| formula | space group | case | theory | remark | result |
|---|---|---|---|---|---|
| silver indium selenide | Pna21 | (010) slab, 4.3 Å film | PBEsol+D3 | - | EA 3.80 eV |
| Rh4Ni3Ge | I4/mmm | (100) slab, 5.7 Å film | vdW-DF-C09 | - | WF 4.96 eV |
| Ag2CdGeS2Se2 | Fmm2 | - | hybrid DFT (HSE06) | - | volume 24.9 Å^3/atom |
| KTl | Cmce | neutral K vacancy defect (VK) (next to 4 K and 6 Tl), 24-atom cell, Tl-rich | DFT (PBEsol) | - | energy of formation 0.77 eV |
| MgRhNiIn | F-43m | (110) slab, 6.6 Å film | DFT (PBEsol) | - | surface formation energy 1.44 J m-2 |
| Nb2Mo3N5 | P-6m2 | neutral Mo vacancy defect (VMo) (site 1 of 2), 40-atom cell, from the pure elements | r2SCAN+SOC | doubtful: it includes the strain energy of another functional's geometry | energy of formation -0.18 eV |
| Ca2Hf3ZrIr4 | C222 | - | WC | doubtful: it includes the strain energy of another functional's geometry | formation energy per atom -0.70 eV atom⁻¹ |
| zinc-blende gallium nitride | F-43m | Bi substitutional on Ga (BiGa), 1 in 27 | DFT (r2SCAN) | - | lattice constant a 4.536 Å; ⟨d⟩ from the doped site to its 4 NNs 2.251 Å; volume change per atom 2.588 % |
| Cu2ZnGa2S5 | Cm | - | DFT (r2SCAN) | - | median ħω of optical transitions 5.905 eV |
| glaserite-type Rb3LuP2O8 | - | neutral Rb vacancy defect (VRb) (7-fold site), 42-atom cell, from the pure elements | MACE-MPA-0 (machine-learned potential) | - | energy of formation 2.48 eV |
| CaMgSc4O8 | R3m | - | DFT (r2SCAN) | - | computed width of the largest electronic gap close to E_F 4.383 eV; computed HOMO-LUMO gap 4.383 eV |
| Y2GaSi2 | Immm | (100) slab, 8.0 Å film | hybrid DFT (HSE06) | - | computed electronic band gap 0.00 eV |
| Ga8Se3S5 | Cm | - | r2SCAN+D3(BJ) | - | computed electronic band gap 1.73 eV |
| Ru2CoCu | P-6m2 | - | DFT (PBEsol) | - | formation energy per atom 0.22 eV atom⁻¹ |
| CrTi3TaC5 | R3m | Hf substitutional on Ti (HfTi) (site 3 of 3), 1 in 12 | DFT (PBEsol) | doubtful: the cells may differ in a second way, such as a distortion that only some of them made, so their differences needn't come from the stated change | density of states within about 0.4 eV of the Fermi energy 0.324 states/eV per atom; total magnetic moment per cell 0.000 μ_B; maximum local spin moment 0.000 μ_B |
| HfPdZn4 | P6/mmm | Cd substitutional on Zn (CdZn), 1 in 24 | DFT (r2SCAN) | - | substitutional energy 0.62 eV |